Relaxed structures from a DFT study of a neutral Se atom on As's site in clean InAs(110)

They can include metastable forms and reference structures, such as a clean host or a free molecule. Learned potentials proposed many of the starting structures, and made any amorphous part.

A slab (As53H12In54Se, net moment 1 μB), relaxed in r2SCAN+rVV10 with the first 24 atoms held:
120
Lattice="12.9031 0 0 0 12.1652 0 0 0 32.5" pbc="T T F"
H 0 1.01 6
H 4.301 1.01 6
H 8.602 1.01 6
H 0 7.093 6
H 4.301 7.093 6
H 8.602 7.093 6
H 2.151 3.679 6.18
H 6.452 3.679 6.18
H 10.753 3.679 6.18
H 2.151 9.761 6.18
H 6.452 9.761 6.18
H 10.753 9.761 6.18
In 0 0 7.429
In 4.301 0 7.429
In 8.602 0 7.429
As 2.151 4.562 7.429
As 6.452 4.562 7.429
As 10.753 4.562 7.429
In 0 6.083 7.429
In 4.301 6.083 7.429
In 8.602 6.083 7.429
As 2.151 10.645 7.429
As 6.452 10.645 7.429
As 10.753 10.645 7.429
In 2.151 2.936 9.519
In 6.452 2.938 9.521
In 10.753 2.938 9.521
In 2.151 9.021 9.521
In 6.452 9.02 9.52
In 10.752 9.02 9.52
As 0 1.416 9.616
As 4.302 1.416 9.617
As 8.602 1.417 9.616
As 0 7.5 9.616
As 4.301 7.5 9.615
As 8.602 7.498 9.617
As 2.151 4.446 11.69
As 6.451 4.445 11.694
As 10.753 4.446 11.694
In 0.001 5.965 11.744
In 4.302 5.965 11.745
In 8.602 5.965 11.748
As 2.151 10.529 11.694
As 6.453 10.528 11.693
As 10.752 10.527 11.693
In -0.001 12.046 11.746
In 4.302 12.047 11.747
In 8.602 12.048 11.746
In 2.151 2.931 13.85
As -0.001 1.413 13.879
As 4.302 1.412 13.882
As 8.602 1.414 13.879
In 6.451 2.934 13.858
In 10.753 2.934 13.857
As 0.001 7.497 13.877
As 4.302 7.495 13.878
As 8.602 7.493 13.884
In 2.152 9.016 13.857
In 6.452 9.015 13.856
In 10.752 9.014 13.855
As 2.152 4.447 16.009
As 6.451 4.444 16.024
As 10.754 4.447 16.022
In 0.001 5.967 16.014
In 4.303 5.97 16.02
In 8.6 5.965 16.026
As 2.151 10.529 16.021
As 6.454 10.528 16.019
As 10.752 10.528 16.017
In -0.001 12.048 16.018
In 4.303 12.048 16.021
In 8.603 12.051 16.017
As 0.002 7.508 18.147
As 4.303 1.414 18.163
As 8.605 1.415 18.157
As 12.902 1.41 18.16
In 2.149 2.932 18.168
In 6.454 2.935 18.193
In 10.754 2.938 18.189
As 4.302 7.494 18.161
As 8.598 7.497 18.165
In 2.161 9.023 18.191
In 6.446 9.021 18.188
In 10.747 9.02 18.184
As 2.153 4.46 20.316
In 4.319 5.981 20.314
In 8.602 5.976 20.304
In 12.891 5.972 20.268
In 12.898 12.035 20.287
In 4.31 12.052 20.297
In 8.603 12.056 20.292
As 6.455 4.438 20.358
As 10.75 4.432 20.364
As 2.156 10.517 20.364
As 6.458 10.515 20.36
As 10.745 10.506 20.359
As 8.559 1.438 22.443
As 12.888 1.41 22.448
In 2.155 2.899 22.442
As 0.027 7.545 22.409
As 4.325 1.432 22.466
As 4.316 7.45 22.488
As 8.593 7.492 22.478
In 10.729 2.926 22.569
In 6.427 3.036 22.616
In 2.227 9.034 22.584
In 6.421 9.024 22.574
In 10.739 9.03 22.583
In 12.763 5.574 24.066
In 8.598 11.625 24.138
In 8.579 5.513 24.189
In 0.008 11.597 24.15
In 4.307 11.616 24.17
Se 2.115 4.372 24.634
In 4.437 5.959 24.714
As 10.746 4.215 24.903
As 2.159 10.328 24.9
As 6.459 10.331 24.888
As 10.748 10.339 24.888
As 6.47 4.216 24.96

A slab (As53H12In54Se, net moment 1 μB), relaxed in r2SCAN+rVV10 with the first 24 atoms held:
120
Lattice="12.9031 0 0 0 12.1652 0 0 0 32.5" pbc="T T F"
H 0 1.01 6
H 4.301 1.01 6
H 8.602 1.01 6
H 0 7.093 6
H 4.301 7.093 6
H 8.602 7.093 6
H 2.151 3.679 6.18
H 6.452 3.679 6.18
H 10.753 3.679 6.18
H 2.151 9.761 6.18
H 6.452 9.761 6.18
H 10.753 9.761 6.18
In 0 0 7.429
In 4.301 0 7.429
In 8.602 0 7.429
As 2.151 4.562 7.429
As 6.452 4.562 7.429
As 10.753 4.562 7.429
In 0 6.083 7.429
In 4.301 6.083 7.429
In 8.602 6.083 7.429
As 2.151 10.645 7.429
As 6.452 10.645 7.429
As 10.753 10.645 7.429
In 2.15 2.937 9.521
In 6.452 2.937 9.521
In 10.753 2.938 9.521
In 2.15 9.02 9.519
In 6.452 9.02 9.519
In 10.753 9.02 9.52
As 0 1.416 9.617
As 4.301 1.417 9.616
As 8.603 1.416 9.617
As 0 7.499 9.616
As 4.301 7.5 9.615
As 8.602 7.499 9.616
As 2.15 4.444 11.695
As 6.452 4.445 11.695
As 10.753 4.446 11.694
In 0 5.965 11.747
In 4.301 5.963 11.742
In 8.602 5.965 11.747
As 2.15 10.529 11.691
As 6.452 10.529 11.691
As 10.753 10.527 11.694
In -0.001 12.048 11.747
In 4.301 12.048 11.747
In 8.603 12.048 11.747
As 0 1.413 13.881
As 4.301 1.413 13.881
As 8.602 1.413 13.881
In 2.15 2.933 13.859
In 6.452 2.933 13.859
In 10.753 2.933 13.858
As -0.001 7.495 13.881
As 4.301 7.496 13.872
As 8.603 7.495 13.881
In 2.15 9.016 13.852
In 6.452 9.016 13.852
In 10.753 9.017 13.858
As 2.15 4.443 16.024
As 6.453 4.443 16.024
As 10.753 4.441 16.024
In 4.301 5.964 16.007
In 8.604 5.964 16.019
In 12.902 5.964 16.019
As 2.15 10.532 16.013
As 6.453 10.532 16.013
As 10.753 10.531 16.021
In -0.001 12.054 16.023
In 4.301 12.052 16.022
In 8.603 12.054 16.023
As 4.301 7.507 18.138
As -0.001 1.414 18.166
As 4.301 1.426 18.157
As 8.603 1.414 18.166
In 2.145 2.942 18.201
In 6.457 2.943 18.201
In 10.753 2.94 18.2
As 8.608 7.495 18.157
As 12.897 7.495 18.157
In 2.141 9.015 18.172
In 6.461 9.015 18.171
In 10.753 9.026 18.19
In 4.301 5.905 20.206
In 8.616 5.971 20.294
In 12.89 5.971 20.294
As 2.158 10.528 20.328
As 6.444 10.528 20.328
In 4.301 12.08 20.299
In 8.61 12.06 20.311
In 12.895 12.06 20.31
As 2.135 4.432 20.38
As 6.467 4.432 20.38
As 10.753 4.421 20.377
As 10.753 10.51 20.365
Se 4.301 7.468 22.401
As 0.032 1.449 22.452
As 4.301 1.449 22.456
As 8.57 1.449 22.452
As 0.002 7.484 22.466
As 8.6 7.485 22.466
In 2.115 9.065 22.535
In 6.487 9.065 22.535
In 10.753 2.934 22.61
In 10.753 9.027 22.587
In 2.184 3.019 22.654
In 6.418 3.019 22.655
In -0.001 11.623 24.133
In 4.301 11.62 24.131
In 8.603 11.623 24.133
In 0.017 5.515 24.203
In 8.585 5.515 24.203
In 4.302 5.893 24.77
As 2.158 4.277 24.942
As 6.445 4.277 24.943
As 10.753 4.257 24.904
As 2.161 10.309 24.859
As 6.441 10.308 24.859
As 10.752 10.345 24.892

A slab (As53H12In54Se, net moment 0.1 μB), relaxed in r2SCAN+rVV10 with the first 24 atoms held:
120
Lattice="12.9031 0 0 0 12.1652 0 0 0 32.5" pbc="T T F"
H 0 1.01 6
H 4.301 1.01 6
H 8.602 1.01 6
H 0 7.093 6
H 4.301 7.093 6
H 8.602 7.093 6
H 2.151 3.679 6.18
H 6.452 3.679 6.18
H 10.753 3.679 6.18
H 2.151 9.761 6.18
H 6.452 9.761 6.18
H 10.753 9.761 6.18
In 0 0 7.429
In 4.301 0 7.429
In 8.602 0 7.429
As 2.151 4.562 7.429
As 6.452 4.562 7.429
As 10.753 4.562 7.429
In 0 6.083 7.429
In 4.301 6.083 7.429
In 8.602 6.083 7.429
As 2.151 10.645 7.429
As 6.452 10.645 7.429
As 10.753 10.645 7.429
In 2.151 2.936 9.52
In 6.452 2.937 9.52
In 10.753 2.937 9.52
In 2.151 9.02 9.521
In 6.452 9.02 9.521
In 10.753 9.02 9.521
As 0 1.415 9.618
As 4.301 1.415 9.618
As 8.602 1.416 9.617
As 0 7.499 9.617
As 4.301 7.499 9.617
As 8.602 7.498 9.618
As 2.151 4.444 11.696
As 6.451 4.445 11.695
As 10.753 4.445 11.695
In 0 5.964 11.746
In 4.301 5.964 11.746
In 8.602 5.963 11.747
As 2.151 10.527 11.698
As 6.452 10.526 11.697
As 10.752 10.526 11.697
In -0.001 12.045 11.748
In 4.302 12.045 11.748
In 8.602 12.046 11.746
As -0.001 1.409 13.888
As 4.302 1.409 13.888
As 8.602 1.407 13.886
In 2.151 2.927 13.854
In 6.454 2.928 13.853
In 10.75 2.928 13.853
As 0.001 7.494 13.883
As 4.3 7.494 13.883
As 8.602 7.492 13.885
In 2.151 9.016 13.861
In 6.452 9.014 13.86
In 10.752 9.014 13.86
As 6.457 4.439 16.024
As 10.748 4.439 16.024
As 2.151 4.457 16.023
In 4.314 5.963 16.017
In 8.602 5.969 16.024
In 12.89 5.963 16.016
As 2.151 10.527 16.032
As 6.452 10.519 16.034
As 10.752 10.519 16.034
In 4.306 12.042 16.023
In 8.602 12.044 16.027
In 12.899 12.042 16.023
In 2.151 2.872 18.116
As 4.32 1.404 18.182
As 8.602 1.404 18.177
As 12.884 1.404 18.182
In 6.465 2.939 18.191
In 10.739 2.939 18.191
As 0.009 7.492 18.163
As 4.292 7.492 18.163
As 8.602 7.488 18.175
In 2.15 9.028 18.203
In 6.455 9.016 18.205
In 10.75 9.017 18.205
In 4.382 6.019 20.318
In 8.602 5.967 20.31
In 12.822 6.019 20.318
In 4.304 12.032 20.308
In 12.9 12.032 20.308
In 8.602 12.05 20.318
Se 2.151 4.413 20.379
As 6.458 4.406 20.388
As 10.747 4.406 20.388
As 2.15 10.509 20.384
As 6.456 10.505 20.386
As 10.748 10.505 20.386
As 4.322 1.417 22.465
As 8.602 1.415 22.489
As 12.882 1.417 22.465
As 0.006 7.513 22.493
As 4.295 7.513 22.493
As 8.602 7.509 22.471
In 6.466 2.957 22.632
In 10.738 2.957 22.632
In 6.458 9.049 22.62
In 10.746 9.049 22.62
In 2.15 9.054 22.619
In 2.151 2.869 22.714
In 4.318 5.541 24.195
In 12.886 5.542 24.196
In 8.602 5.557 24.193
In 4.308 11.62 24.196
In 8.602 11.645 24.24
In 12.896 11.621 24.195
As 2.15 4.282 24.933
As 6.461 4.26 24.942
As 10.743 4.26 24.942
As 2.151 10.35 24.933
As 6.453 10.338 24.94
As 10.751 10.338 24.94

A slab (As53H12In54Se), relaxed in r2SCAN+rVV10 with the first 24 atoms held:
120
Lattice="12.9031 0 0 0 12.1652 0 0 0 32.5" pbc="T T F"
H 0 1.01 6
H 4.301 1.01 6
H 8.602 1.01 6
H 0 7.093 6
H 4.301 7.093 6
H 8.602 7.093 6
H 2.151 3.679 6.18
H 6.452 3.679 6.18
H 10.753 3.679 6.18
H 2.151 9.761 6.18
H 6.452 9.761 6.18
H 10.753 9.761 6.18
In 0 0 7.429
In 4.301 0 7.429
In 8.602 0 7.429
As 2.151 4.562 7.429
As 6.452 4.562 7.429
As 10.753 4.562 7.429
In 0 6.083 7.429
In 4.301 6.083 7.429
In 8.602 6.083 7.429
As 2.151 10.645 7.429
As 6.452 10.645 7.429
As 10.753 10.645 7.429
In 2.151 2.937 9.52
In 6.451 2.936 9.52
In 10.753 2.936 9.52
In 2.15 9.02 9.521
In 6.452 9.02 9.52
In 10.752 9.02 9.52
As 0 1.415 9.619
As 4.301 1.415 9.619
As 8.602 1.416 9.618
As 0 7.499 9.617
As 4.301 7.499 9.617
As 8.602 7.498 9.618
As 2.15 4.445 11.696
As 6.451 4.445 11.695
As 10.753 4.444 11.695
In 0 5.964 11.746
In 4.301 5.964 11.746
In 8.602 5.963 11.747
As 2.15 10.526 11.698
As 6.452 10.526 11.697
As 10.752 10.526 11.697
In 0 12.045 11.748
In 4.301 12.045 11.748
In 8.602 12.045 11.747
As -0.001 1.409 13.888
As 4.302 1.409 13.888
As 8.601 1.406 13.887
In 2.151 2.927 13.854
In 6.453 2.928 13.853
In 10.75 2.926 13.853
As 0 7.494 13.883
As 4.301 7.494 13.884
As 8.602 7.492 13.885
In 2.15 9.014 13.861
In 6.452 9.015 13.86
In 10.751 9.015 13.86
As 6.457 4.438 16.026
As 10.747 4.437 16.025
As 2.15 4.457 16.023
In 4.314 5.962 16.016
In 8.602 5.968 16.024
In 12.888 5.962 16.015
As 2.151 10.526 16.032
As 6.452 10.519 16.035
As 10.752 10.52 16.034
In 4.305 12.043 16.024
In 8.601 12.043 16.027
In 12.9 12.043 16.023
In 2.15 2.875 18.118
As 4.318 1.404 18.185
As 8.601 1.403 18.178
As 12.885 1.405 18.183
In 6.463 2.938 18.193
In 10.74 2.938 18.192
As 0.008 7.493 18.162
As 4.291 7.492 18.163
As 8.602 7.486 18.177
In 2.149 9.029 18.203
In 6.455 9.015 18.205
In 10.748 9.018 18.204
In 4.386 6.019 20.316
In 8.603 5.965 20.312
In 12.818 6.02 20.316
In 4.304 12.033 20.311
In 8.6 12.049 20.318
In 12.899 12.032 20.308
Se 2.151 4.419 20.383
As 6.458 4.404 20.391
As 10.747 4.403 20.392
As 2.15 10.509 20.386
As 6.454 10.505 20.387
As 10.748 10.506 20.386
As 4.32 1.418 22.47
As 8.602 1.416 22.488
As 12.884 1.419 22.466
As 0.008 7.512 22.493
As 4.293 7.511 22.493
As 8.602 7.508 22.473
In 6.464 2.956 22.637
In 10.741 2.957 22.638
In 6.456 9.044 22.618
In 10.749 9.045 22.618
In 2.15 9.055 22.619
In 2.15 2.877 22.715
In 4.319 5.544 24.2
In 12.884 5.549 24.204
In 8.602 5.557 24.197
In 4.308 11.623 24.201
In 8.602 11.635 24.225
In 12.9 11.628 24.2
As 2.149 4.287 24.935
As 6.46 4.262 24.947
As 10.745 4.261 24.944
As 2.15 10.348 24.935
As 6.453 10.334 24.939
As 10.755 10.338 24.936

A slab (As53H12In54Se, net moment 0.6 μB), relaxed in r2SCAN+rVV10 with the first 24 atoms held:
120
Lattice="12.9031 0 0 0 12.1652 0 0 0 32.5" pbc="T T F"
H 0 1.01 6
H 4.301 1.01 6
H 8.602 1.01 6
H 0 7.093 6
H 4.301 7.093 6
H 8.602 7.093 6
H 2.151 3.679 6.18
H 6.452 3.679 6.18
H 10.753 3.679 6.18
H 2.151 9.761 6.18
H 6.452 9.761 6.18
H 10.753 9.761 6.18
In 0 0 7.429
In 4.301 0 7.429
In 8.602 0 7.429
As 2.151 4.562 7.429
As 6.452 4.562 7.429
As 10.753 4.562 7.429
In 0 6.083 7.429
In 4.301 6.083 7.429
In 8.602 6.083 7.429
As 2.151 10.645 7.429
As 6.452 10.645 7.429
As 10.753 10.645 7.429
In 2.15 2.937 9.521
In 6.452 2.937 9.521
In 10.753 2.936 9.52
In 2.15 9.02 9.52
In 6.452 9.02 9.52
In 10.753 9.019 9.52
As 0 1.415 9.618
As 4.301 1.415 9.619
As 8.602 1.415 9.618
As 0.001 7.499 9.617
As 4.301 7.5 9.617
As 8.602 7.499 9.617
As 2.151 4.442 11.7
As 6.451 4.442 11.7
As 10.753 4.442 11.697
In -0.001 5.96 11.742
In 4.301 5.961 11.743
In 8.603 5.959 11.742
As 2.15 10.528 11.696
As 6.452 10.528 11.696
As 10.753 10.525 11.697
In 4.301 12.046 11.749
In 8.604 12.048 11.75
In 12.901 12.048 11.75
As 4.301 1.411 13.887
As 8.605 1.407 13.891
As 12.9 1.407 13.891
In 2.147 2.927 13.861
In 6.455 2.927 13.861
In 10.752 2.933 13.863
As 4.301 7.506 13.882
As 8.608 7.488 13.882
As 12.897 7.488 13.882
In 2.137 9.01 13.852
In 6.465 9.01 13.852
In 10.753 9.018 13.862
In 4.301 5.903 15.95
As 2.135 4.43 16.046
As 6.466 4.43 16.046
As 10.753 4.434 16.041
In 8.61 5.964 16.02
In 12.895 5.964 16.02
As 2.156 10.528 16.017
As 6.446 10.528 16.017
As 10.752 10.514 16.039
In 8.61 12.048 16.034
In 12.895 12.048 16.034
In 4.301 12.058 16.031
As 4.301 1.409 18.179
As 8.606 1.402 18.185
As 12.899 1.402 18.185
In 2.146 2.92 18.217
In 6.456 2.92 18.217
In 10.753 2.933 18.218
As -0.001 7.473 18.178
Se 4.301 7.497 18.171
As 8.603 7.473 18.178
In 10.753 9.014 18.214
In 2.069 9.084 18.209
In 6.533 9.084 18.209
In 8.611 5.966 20.329
In 12.894 5.966 20.328
In 8.609 12.049 20.328
In 12.896 12.05 20.329
In 4.301 12.063 20.32
As 2.133 4.418 20.388
As 6.469 4.417 20.387
As 10.753 4.423 20.393
In 4.301 5.907 20.386
As 2.158 10.515 20.406
As 6.444 10.515 20.406
As 10.753 10.502 20.39
As 0.002 1.424 22.49
As 4.301 1.434 22.481
As 8.601 1.424 22.49
As 4.301 7.509 22.483
As 8.606 7.503 22.484
As 12.899 7.502 22.484
In 2.149 2.962 22.639
In 6.452 2.961 22.638
In 10.753 2.953 22.63
In 2.144 9.028 22.629
In 6.458 9.028 22.629
In 10.753 9.037 22.623
In 0 5.535 24.197
In 8.603 5.535 24.197
In 4.301 11.626 24.188
In 8.608 11.615 24.196
In 12.897 11.615 24.196
In 4.302 5.58 24.251
As 2.155 4.267 24.942
As 6.448 4.267 24.943
As 10.753 4.261 24.943
As 2.155 10.339 24.931
As 6.447 10.339 24.931
As 10.753 10.324 24.942

A slab (As53H12In54Se, net moment 1 μB), relaxed in r2SCAN+rVV10 with the first 24 atoms held:
120
Lattice="12.9031 0 0 0 12.1652 0 0 0 32.5" pbc="T T F"
H 0 1.01 6
H 4.301 1.01 6
H 8.602 1.01 6
H 0 7.093 6
H 4.301 7.093 6
H 8.602 7.093 6
H 2.151 3.679 6.18
H 6.452 3.679 6.18
H 10.753 3.679 6.18
H 2.151 9.761 6.18
H 6.452 9.761 6.18
H 10.753 9.761 6.18
In 0 0 7.429
In 4.301 0 7.429
In 8.602 0 7.429
As 2.151 4.562 7.429
As 6.452 4.562 7.429
As 10.753 4.562 7.429
In 0 6.083 7.429
In 4.301 6.083 7.429
In 8.602 6.083 7.429
As 2.151 10.645 7.429
As 6.452 10.645 7.429
As 10.753 10.645 7.429
In 2.15 2.938 9.522
In 6.453 2.939 9.521
In 10.75 2.938 9.519
In 2.151 9.021 9.521
In 6.451 9.019 9.518
In 10.752 9.019 9.52
As 4.301 1.418 9.617
As 8.602 1.415 9.616
As 12.902 1.418 9.616
As 0 7.499 9.617
As 4.301 7.499 9.615
As 8.602 7.498 9.617
As 2.149 4.445 11.697
As 6.454 4.445 11.696
As 10.751 4.446 11.693
In 4.302 5.961 11.742
In 12.901 5.966 11.746
As 2.152 10.528 11.694
As 6.453 10.528 11.692
As 10.754 10.526 11.694
In 0 12.045 11.743
In 4.303 12.048 11.745
In 8.603 12.046 11.746
In 8.602 5.969 11.752
As 4.303 1.412 13.882
As 8.604 1.407 13.881
As 12.901 1.412 13.878
In 2.151 2.927 13.857
In 6.456 2.931 13.858
In 10.751 2.932 13.855
As 0 7.495 13.882
As 4.301 7.498 13.87
As 8.6 7.501 13.885
In 2.15 9.017 13.858
In 6.449 9.024 13.86
In 10.754 9.019 13.86
As 6.456 4.441 16.021
As 10.747 4.444 16.018
As 2.155 4.461 16.016
In 4.317 5.974 16.008
In 8.6 5.972 16.025
In 12.893 5.964 16.018
As 2.148 10.53 16.022
As 6.449 10.529 16.028
As 10.756 10.525 16.028
In 8.603 12.047 16.024
In 0 12.054 16.021
In 4.298 12.052 16.024
In 2.149 2.886 18.118
As 4.294 7.491 18.147
As 4.316 1.416 18.176
As 8.604 1.406 18.164
As 12.887 1.412 18.175
In 6.466 2.946 18.198
In 10.74 2.945 18.19
As 0.015 7.496 18.153
As 8.598 7.491 18.168
In 2.162 9.031 18.197
In 6.447 9.019 18.199
In 10.748 9.012 18.196
In 4.394 6.05 20.34
In 8.599 5.976 20.318
In 12.806 6.031 20.317
In 4.302 12.042 20.307
In 8.608 12.045 20.306
In 12.898 12.03 20.303
Se 2.151 4.442 20.355
As 6.455 4.415 20.379
As 10.742 4.407 20.381
As 2.152 10.511 20.367
As 6.454 10.51 20.365
As 10.751 10.493 20.364
As 0.007 1.437 22.425
As 4.319 1.444 22.441
As 8.571 1.432 22.442
As 4.29 7.433 22.543
As 0.024 7.495 22.493
As 8.585 7.494 22.48
In 10.737 2.927 22.625
In 2.198 9.018 22.584
In 6.405 9.007 22.578
In 10.747 9.005 22.589
In 2.173 2.927 22.742
In 6.435 3.018 22.664
In 0.004 11.619 24.129
In 4.301 11.622 24.148
In 8.6 11.611 24.131
In 0.008 5.493 24.192
In 8.578 5.511 24.2
In 4.334 5.84 24.705
As 10.746 4.248 24.912
As 2.162 4.282 24.949
As 2.149 10.342 24.884
As 6.448 10.334 24.878
As 10.758 10.339 24.879
As 6.462 4.236 24.97

A slab (As53H12In54Se, net moment 1 μB), relaxed in r2SCAN+rVV10 with the first 24 atoms held:
120
Lattice="12.9031 0 0 0 12.1652 0 0 0 32.5" pbc="T T F"
H 0 1.01 6
H 4.301 1.01 6
H 8.602 1.01 6
H 0 7.093 6
H 4.301 7.093 6
H 8.602 7.093 6
H 2.151 3.679 6.18
H 6.452 3.679 6.18
H 10.753 3.679 6.18
H 2.151 9.761 6.18
H 6.452 9.761 6.18
H 10.753 9.761 6.18
In 0 0 7.429
In 4.301 0 7.429
In 8.602 0 7.429
As 2.151 4.562 7.429
As 6.452 4.562 7.429
As 10.753 4.562 7.429
In 0 6.083 7.429
In 4.301 6.083 7.429
In 8.602 6.083 7.429
As 2.151 10.645 7.429
As 6.452 10.645 7.429
As 10.753 10.645 7.429
In 2.151 2.937 9.521
In 6.452 2.937 9.521
In 10.753 2.937 9.52
In 2.149 9.021 9.52
In 6.453 9.021 9.52
In 10.753 9.021 9.521
As 0 1.416 9.616
As 4.301 1.415 9.618
As 8.602 1.416 9.616
As 0 7.498 9.617
As 4.301 7.501 9.615
As 8.602 7.498 9.617
As 2.151 4.443 11.698
As 6.451 4.443 11.698
As 10.753 4.441 11.696
In -0.001 5.961 11.744
In 4.301 5.961 11.739
In 8.603 5.961 11.744
As 2.149 10.53 11.693
As 6.453 10.53 11.693
As 10.753 10.529 11.695
In 4.301 12.048 11.749
In 8.604 12.051 11.749
In 12.901 12.051 11.749
As 0 1.411 13.887
As 4.301 1.412 13.885
As 8.602 1.411 13.887
In 2.15 2.932 13.864
In 6.453 2.932 13.864
In 10.753 2.934 13.864
As 4.301 7.51 13.869
As 8.608 7.489 13.879
As 12.897 7.489 13.879
In 2.136 9.013 13.85
In 6.466 9.013 13.85
In 10.753 9.021 13.86
In 4.301 5.914 15.941
As 2.139 4.434 16.043
As 6.464 4.434 16.043
As 10.753 4.436 16.034
In 8.609 5.965 16.02
In 12.896 5.965 16.02
As 2.155 10.531 16.009
As 6.447 10.531 16.009
As 10.753 10.518 16.03
In 4.301 12.062 16.033
In 8.611 12.054 16.033
In 12.895 12.054 16.033
Se 4.301 7.505 18.141
As 4.301 1.413 18.172
As 8.606 1.404 18.175
As 12.9 1.404 18.175
In 2.147 2.925 18.224
In 6.456 2.925 18.224
In 10.753 2.936 18.218
As -0.001 7.471 18.173
As 8.603 7.471 18.173
In 10.753 9.013 18.206
In 2.068 9.084 18.202
In 6.534 9.084 18.202
In 8.609 5.966 20.337
In 12.897 5.966 20.337
In 8.611 12.038 20.317
In 12.895 12.038 20.317
In 4.301 12.062 20.317
As 2.142 4.43 20.377
As 6.461 4.43 20.377
As 10.753 4.424 20.384
In 4.301 5.93 20.417
As 2.161 10.507 20.392
As 6.441 10.507 20.392
As 10.753 10.488 20.376
As 0.023 1.427 22.45
As 8.579 1.428 22.45
As 4.301 1.443 22.461
As 0.004 7.49 22.491
As 4.301 7.469 22.524
As 8.599 7.49 22.491
In 10.753 2.921 22.612
In 2.169 2.996 22.646
In 6.433 2.997 22.646
In 2.167 9.004 22.619
In 6.435 9.004 22.619
In 10.753 9.014 22.616
In 0.014 5.498 24.2
In 8.589 5.497 24.2
In 4.301 11.623 24.159
In 8.606 11.617 24.152
In 12.9 11.617 24.152
In 4.302 5.748 24.554
As 10.753 4.233 24.911
As 2.151 10.344 24.902
As 6.452 10.344 24.902
As 10.753 10.336 24.91
As 2.156 4.246 24.951
As 6.448 4.246 24.952

A slab (As53H12In54Se), relaxed in r2SCAN+rVV10 with the first 24 atoms held:
120
Lattice="12.9031 0 0 0 12.1652 0 0 0 32.5" pbc="T T F"
H 0 1.01 6
H 4.301 1.01 6
H 8.602 1.01 6
H 0 7.093 6
H 4.301 7.093 6
H 8.602 7.093 6
H 2.151 3.679 6.18
H 6.452 3.679 6.18
H 10.753 3.679 6.18
H 2.151 9.761 6.18
H 6.452 9.761 6.18
H 10.753 9.761 6.18
In 0 0 7.429
In 4.301 0 7.429
In 8.602 0 7.429
As 2.151 4.562 7.429
As 6.452 4.562 7.429
As 10.753 4.562 7.429
In 0 6.083 7.429
In 4.301 6.083 7.429
In 8.602 6.083 7.429
As 2.151 10.645 7.429
As 6.452 10.645 7.429
As 10.753 10.645 7.429
In 2.148 2.934 9.521
In 6.454 2.934 9.521
In 10.753 2.935 9.522
In 2.135 9.02 9.519
In 6.467 9.02 9.519
In 10.753 9.027 9.525
As 0 1.411 9.622
As 4.301 1.416 9.619
As 8.602 1.411 9.622
As 4.301 7.516 9.617
As 8.608 7.495 9.619
As 12.897 7.495 9.619
As 2.132 4.432 11.714
As 6.47 4.432 11.714
As 10.753 4.432 11.706
In 4.301 5.898 11.672
In 8.615 5.964 11.749
In 12.891 5.964 11.749
As 2.158 10.528 11.693
As 6.444 10.528 11.693
As 10.753 10.518 11.708
In 8.608 12.047 11.759
In 12.897 12.047 11.759
In 4.301 12.059 11.758
As 4.301 1.405 13.901
As 8.606 1.4 13.901
As 12.899 1.4 13.901
In 2.147 2.915 13.881
In 6.455 2.915 13.881
In 10.753 2.929 13.882
Se 4.301 7.479 13.892
As 8.607 7.468 13.902
As 12.898 7.468 13.902
In 10.753 9.015 13.881
In 2.068 9.071 13.879
In 6.534 9.071 13.879
As 2.133 4.431 16.041
As 6.469 4.431 16.041
As 10.753 4.432 16.051
In 4.301 5.897 16.133
In 8.613 5.964 16.067
In 12.892 5.964 16.067
As 2.16 10.521 16.065
As 6.442 10.521 16.065
As 10.753 10.515 16.05
In 8.606 12.044 16.052
In 12.899 12.044 16.052
In 4.301 12.057 16.052
As 0 1.407 18.192
As 4.301 1.413 18.193
As 8.602 1.407 18.192
In 2.147 2.931 18.235
In 6.455 2.931 18.235
In 10.753 2.931 18.234
As 4.301 7.509 18.194
As 8.608 7.491 18.201
As 12.897 7.491 18.201
In 2.137 9.015 18.243
In 6.465 9.015 18.243
In 10.753 9.023 18.235
In 4.301 5.966 20.334
In 8.604 5.962 20.339
In 12.901 5.962 20.339
In 4.301 12.048 20.329
In 8.604 12.049 20.333
In 12.902 12.049 20.333
As 2.151 4.431 20.4
As 6.451 4.431 20.4
As 10.753 4.427 20.404
As 2.15 10.514 20.406
As 6.452 10.514 20.406
As 10.753 10.512 20.406
As 0 1.427 22.489
As 4.301 1.426 22.483
As 8.602 1.427 22.489
As 0 7.509 22.492
As 4.301 7.509 22.487
As 8.602 7.509 22.492
In 2.151 2.954 22.63
In 6.451 2.955 22.63
In 10.753 2.954 22.635
In 2.15 9.037 22.635
In 6.452 9.037 22.635
In 10.753 9.036 22.635
In 0.001 5.541 24.204
In 4.301 5.546 24.205
In 8.601 5.541 24.204
In 0 11.628 24.204
In 4.301 11.626 24.198
In 8.602 11.628 24.204
As 2.152 4.259 24.941
As 6.45 4.259 24.94
As 10.752 4.261 24.943
As 2.151 10.346 24.942
As 6.451 10.345 24.942
As 10.753 10.344 24.942
